First-principles data

- triclinic Sn$_{4}$Ge$_{4}$Se$_{7}$S (P1): r²SCAN+rVV10 conduction-band effective mass 0.30 m_e
- hexagonal KBaSb (P6$_{3}$/mmc): r2SCAN conduction-band effective mass 0.32 m_e
- ZnGeO$_{3}$ ilmenite: PBEsol conduction-band effective mass 0.23 m_e
- rhombohedral ordered Ba$_{0.5}$Sr$_{0.5}$Te (R-3m): TM conduction-band effective mass 0.37 m_e
- orthorhombic Rb$_{2}$PdBrCl$_{2}$I (Amm2): PBEsol conduction-band effective mass 0.67 m_e
- monoclinic CdPSe$_{2}$S (C2/m), nanosheet, layer number N = 1: LDA conduction-band effective mass 0.20 m_e
- monoclinic SbAs$_{3}$Se$_{8}$ (Cm): r2SCAN conduction-band effective mass 0.32 m_e
- trigonal LiCaGaF$_{6}$ (P312): optB88-vdW conduction-band effective mass 0.65 m_e
- rhombohedral SrSbO$_{3}$ (R3): HSE06 conduction-band effective mass 0.93 m_e
- monoclinic Pb$_{2}$CdO$_{2}$I$_{2}$ (C2/m): rVV10 conduction-band effective mass 0.44 m_e
- Ga2SeS (Pm), sheet, 1 layer: r²SCAN+rVV10 (remark: doubtful) conduction-band effective mass 0.45 m_e
- tetragonal Ta$_{2}$Co$_{2}$AlSb (I-42d): HSE06 conduction-band effective mass 0.95 m_e
- tetragonal B$_{4}$P$_{3}$Sb (I-42m): HLE16 conduction-band effective mass 0.35 m_e
- BaCaCdPAs (Cmc21): MS0 (remark: doubtful) conduction-band effective mass 0.38 m_e
- monoclinic ZrSnS$_{4}$ (C2/m), nanosheet, layer number N = 1: HSE06+D3(BJ) conduction-band effective mass 0.84 m_e
- monoclinic CaPb$_{2}$Br$_{6}$ (C2/m): HSE06 conduction-band effective mass 0.53 m_e
- In2SeS (P63mc), sheet, 2 layers: HSE06+D3 conduction-band effective mass 0.21 m_e
- monoclinic LaY$_{3}$Hf$_{2}$Zr$_{2}$O$_{14}$ (C2/m): PBEsol conduction-band effective mass 0.71 m_e
- orthorhombic BaPbHf$_{2}$O$_{6}$ (Imm2): LDA (remark: doubtful) conduction-band effective mass 0.41 m_e
- monoclinic Rb$_{2}$VF$_{2}$Cl$_{4}$ (C2/m): r2SCAN (remark: doubtful) conduction-band effective mass 8.32 m_e
- monoclinic Be$_{2}$Mg$_{4}$TeSe$_{2}$S$_{3}$ (Cm): r2SCAN conduction-band effective mass 0.28 m_e
- triclinic Cd$_{2}$SiGePAs$_{3}$ (P1): PBEsol conduction-band effective mass 0.04 m_e
- Sc₆InGaAl₄N₁₂ (Cm): r2SCAN (remark: doubtful) conduction-band effective mass 1.21 m_e
- Bi3SbS2Se4 (Pm): HSE06+D3(BJ) conduction-band effective mass 0.13 m_e